At the N12 level, BaSr2S3 (Immm) shows a ΔHf of -2.0 eV/atom.
At the WC level, Rb2AuH (R-3m) shows an elastic stiffness constant C13 of 11.64 GPa, an elastic stiffness constant C33 of 27.00 GPa, an elastic stiffness constant C44 of 11.69 GPa, a νH of 0.338, a longitudinal acoustic velocity (polycrystalline average) of 2.045 km/s and a vt (polycrystal) of 1.012 km/s.
According to DFT-HSE06, Ga₄InP₃As₂ (R3m) (+1% [112̄0] uniaxial strain) has a unit-cell edge length a of 3.987 Å, a lattice parameter c of 48.85 Å, a D_calc of 4.685 g/cm^3, an average nearest-neighbor distance ⟨dNN⟩ of 2.401 Å, a shortest In–X distance (X in the first shell) of 2.496 Å and a maximum distance from In to its first-shell neighbors of 2.632 Å.
At the SevenNet-l3i5 (machine-learned potential) level, Al₄Ag₃Zn₅ (Cm) (remark: doubtful: the cell and its end members may not have kept one structure) shows a ΔE_mix vs. Cmcm Ag₂Al and Cmcm Zn₂Al of -14.26 meV atom⁻¹.
At the DFT-r2SCAN level, Ta2Ti3C2N3 (P-6m2) shows a magnetic moment of 0.2 μ_B/atom.
According to DFT-r2SCAN, CsVTe3 (C2221) (remark: without LO-TO splitting) has a maximum zone-center phonon frequency (no LO-TO splitting) of 302 1/cm.
At the DFT-r2SCAN level, Zn₃HgCdTe₅ (R3m) shows a V/N of 31 Å³ per atom.
According to DFT-PBEsol, Mg₄Na₂Cs₂As₃P (I4mm) has a harmonic average of the effective mass of holes over crystal directions of 0.602 m₀, an isotropic shear modulus μ (Hill approximation) of 12.00 GPa, a Young's modulus (Voigt–Reuss–Hill average) of 30.44 GPa, a highest Γ-point phonon frequency of the simulation cell of 347.8 1/cm, a ΔE_mix vs. P4mm CsNaMg₂P₂ and P4mm CsNaMg₂As₂ of 5.330 meV atom⁻¹ and a νH of 0.268.
According to DFT-HSE06, beryllium sulphide (BeS) (P4₂/mnm) has a calculated smallest direct gap of 4.972 eV.
At the DFT (LDA) level, Ca2MnAg3Ge4 (C222) shows a magnetic moment of 0.4 μ_B/atom.
According to HSE03, Ru₂MgB₂ (P4/mbm) has a V/N of 10 Å³ per atom.
According to DFT-PBEsol, SrBa₂SiO₅ (I4/mcm) has a highest Γ-point phonon frequency of the simulation cell of 883.2 1/cm.